Simulation summary

When MnV<sub>3</sub>Se<sub>8</sub> (space group P-3m1) is calculated with r2SCAN+rVV10, the density is 5.636 g/cm³, the mean NN distance is 2.484 Å, the length of lattice vector a is 6.920 Å, the cell parameter along the c axis is 5.964 Å, the Mn–neighbour distance averaged over the 6 closest atoms is 2.473 Å and the V–neighbour distance averaged over the 6 closest atoms is 2.499 Å.
We ran r2SCAN on TaNi (space group P4/mmm) and found that its density is 14.19 g/cm³, its mean NN distance is 2.693 Å, its length of lattice vector a is 2.737 Å, its cell parameter along the c axis is 3.744 Å and its average Ni-site bond length (12 nearest neighbors) is 2.708 Å.
When BaMgPH (space group P3m1) is calculated with r2SCAN, the density is 3.776 g/cm³, the mean NN distance is 2.252 Å, the length of lattice vector a is 4.409 Å, the cell parameter along the c axis is 5.058 Å and the average P-site bond length (3 nearest neighbors) is 2.573 Å.
When MgCd<sub>2</sub>BiClI<sub>2</sub> (space group Pm) is calculated with r2SCAN, the density is 4.517 g/cm³, the mean NN distance is 2.737 Å, the length of lattice vector a is 7.567 Å, the lattice constant b is 4.640 Å, the cell parameter along the c axis is 7.830 Å and the lattice angle β of the conventional cell is 91.97 degrees.
When HgCd2Zn3Te6 (space group P3m1) is calculated with HSE06, the density is 5.974 g/cm³, the mean NN distance is 2.726 Å, the length of lattice vector a is 4.487 Å, the cell parameter along the c axis is 22.11 Å and the average Hg-site bond length (4 nearest neighbors) is 2.808 Å.
When BaVNiAs<sub>2</sub> (space group I-4m2) is calculated with r2SCAN, the density is 6.206 g/cm³, the mean NN distance is 2.624 Å, the length of lattice vector a is 4.014 Å, the cell parameter along the c axis is 13.18 Å and the average As-site bond length (4 nearest neighbors) is 2.419 Å.
In the lab, Fe (Fe I, Im-3m) shows a density of 7.84 g/cm³. We ran r2SCAN on A15 Fe (space group Pm-3n) and found that its density is 7.733 g/cm³, its mean NN distance is 2.356 Å, its length of lattice vector a is 4.578 Å and its Fe–neighbour distance averaged over the 12 closest atoms is 2.617 Å.
When Ti<sub>2</sub>Al (space group P6<sub>3</sub>/mmc) is calculated with r2SCAN, the density is 4.128 g/cm³, the mean NN distance is 2.669 Å, the length of lattice vector a is 4.543 Å, the cell parameter along the c axis is 5.524 Å and the average Al-site bond length (11 nearest neighbors) is 2.834 Å.